Computed values

compound & space group & system & functional & remark & result \\
\hline
beta-molybdenum digermanide & I4/mmm & under uniaxial strain of +1.6% in the [001] direction & LDA & - & density of states within about 0.2 eV of the Fermi energy 0.275 states/eV per atom; mean Fermi velocity ⟨v$_{F}$⟩ 4.008 10⁵ m/s; strain energy 3.697 meV per atom; uniaxial tensile stress (negative in compression) 4.944 GPa \\
Ti6GaN & R-3 & - & GGA-PBEsol & without LO-TO splitting & highest Γ-point phonon frequency 633 cm^-1 \\